Task: estimate the r²SCAN result for the cubic Ir3Ge7 (211) surface in No. 229.
Answer: surface energy γ 0.94 J/m^2

Q: What does r²SCAN give for the (211) surface of Lu3AlN in Pm-3m?
A: The surface energy γ is 1.65 J/m^2.

Task: estimate the r²SCAN result for the hexagonal Mo2GeC (20-21) surface in No. 194.
Answer: surface energy γ 1.58 J/m^2

Task: estimate the r²SCAN result for the (10-10) surface of AlTaN2 in P63mc.
Answer: surface energy γ 2.25 J/m^2